Calculated properties

With RPBE//rev-vdW-DF2, we obtain for Ti(HI)NI2 adsorbed on N/Ti-terminated TiN(100) (remark: the same calculation in rev-vdW-DF2 missed its lab check; a bond is so stretched that an adsorbate may be little more than its pieces) a formation energy taking Ti(s), HI(g), NH3(g) and H2(g) as the reference states of -3.21 eV.
Calculations on HfH on Hf/N-terminated HfN(100) with optB88-vdW//rev-vdW-DF2 (remark: the same calculation in rev-vdW-DF2 missed its lab check) yield a formation energy relative to Hf(s) and H2(g) of 1.11 eV.
With rev-vdW-DF2, we obtain for SiCl3 adsorbed on Si/Ti-terminated C54-TiSi2(131) (axes a < b < c) (remark: this method missed its lab check; some starts fell apart, so it may be short-lived) a formation energy relative to HCl(g), SiH4(g) and H2(g) of -4.48 eV.
With optB88-vdW//rev-vdW-DF2, we obtain for CN on Al/Ir-terminated IrAl(110) (remark: the same calculation in rev-vdW-DF2 missed its lab check) a formation energy relative to CH4(g), NH3(g) and H2(g) of 2.06 eV.